DFT results

1. Ca6Al2O in C2/m: LDA (remark: doubtful: it includes the strain energy of another functional's geometry) formation energy per atom -0.85 eV atom⁻¹
2. tetragonal CuPO2 in I-42d: LDA formation energy per atom -0.59 eV atom⁻¹
3. monoclinic ordered MgTe0.25S0.75 in Cm: r2SCAN formation energy per atom -1.47 eV atom⁻¹
4. Cu2Ti4SbP5 in Fmm2: PBEsol formation energy per atom -0.62 eV atom⁻¹